Sr2Ga2B2O5(BO3)2 (P-1) was studied in r2SCAN, where its density equals 4.34 g/cm³, its energy above competing phases equals 46 meV/atom and its cohesive energy equals 6.09 eV/atom.

Within HSEsol, tetragonal zinc telluride (ZnTe) (P4_2/mnm) is found to have a magnetic moment of 0.0 μB/atom.

cubic Zr-Mn-Ir compound ZrMnIr2 (Fm-3m) was studied in r2SCAN, where its states at Fermi level equals 0.202 per eV per atom.

cubic lutetium thallium carbide (Lu3TlC) (Pm-3m) was studied in r2SCAN, where its bulk modulus equals 94 GPa.

orthorhombic Lu-Zn compound LuZn3 (Pnma) was studied in r2SCAN, where its density equals 8.98 g/cm³, its energy above competing phases equals -10 meV/atom, its cohesive energy equals 2.56 eV/atom and its states at Fermi level equals 0.38 per eV per atom.

orthorhombic VRaHO2 (Cmcm) (double counting: following, kelvin: 600) was studied in PBEsol+DMFT at 600 K, where its magnetic ions' share of the states at the poorer edge of the gap by DMFT, taken as 0 if there is no gap or a wide band sets it equals 0.0 %.

Within r2SCAN+D4, triclinic SbAs3S6 (P1) is found to have a volume of 25 Å³/atom.

rhombohedral cesium protactinium fluoride (CsPaF6) (R-3) was studied in r2SCAN, where its formation energy equals -3.9 eV/atom.

Within r2SCAN+U, rhombohedral strontium lead manganese oxide (Sr3Pb2Mn5O15) (R-3m) is found to have a largest atomic moment of 2.55 μB, a magnetisation of 0.00 T and a lead of parallel spins over the best other order of -58 meV per magnetic atom.

Within r2SCAN, rhombohedral Ce-Fe-Ga compound Ce2Fe15Ga2 (R-3m) is found to have a magnetic moment of 1.9 μB/atom.

Measurements on Tl3SbS4 (P1) find a density of 6.45 g/cm³ (X-ray density, X-ray diffraction). cubic Tl3SbS4 (I-43m) was studied in r2SCANh, where its computed least direct gap equals 2.35 eV, its computed band gap with spin-orbit coupling equals 1.84 eV, its density equals 6.09 g/cm³ and its energy above competing phases equals 24 meV/atom.

tetragonal strontium cobalt titanium oxide (Sr2CoTiO6) (P4/mbm) was studied in r2SCAN, where its volume equals 11 Å³/atom.

Within r2SCAN+rVV10, trigonal La2O2Cl (P-3m1) is found to have a volume of 21 Å³/atom.

triclinic radium strontium uranium oxide (Ra4SrUO8) (P1) was studied in HSE06, where its computed band gap equals 3.4 eV.

Within r2SCAN+U+rVV10, MoOBr2 (Immm) is found to have a largest atomic moment of 1.10 μB, a magnetisation of 0.00 T, a size of the spin polarisation at Fermi level of 0.0 % and a lead of parallel spins over the best other order of -11 meV per magnetic atom.

tetragonal nickel chromium rhenium oxide (NiCrReO6) (P-42_1m) was studied in r2SCAN+U, where its largest atomic moment equals 2.36 μB, its magnetisation equals 0.00 T and its lead of parallel spins over the best other order equals -4.1 meV per magnetic atom.